DFT results

The band of the twist of NH2 bonded to two Hf (mixed with the wag of NH2 bonded to two Hf; 2 modes per cell) at the reacting site before the step N-H* + MoO2Cl2 → N-MoO2Cl* + HCl on aminated monoclinic HfO2(001) covered with bridging NH2 (3.8 per nm²) and bridging OH (3.8 per nm²) (1.1 nm² supercell) was studied in rev-vdW-DF2 (remark: such values missed their lab check in r2SCAN+rVV10), where its harmonic band position averaged over modes with intensities as weights equals 670 cm⁻¹.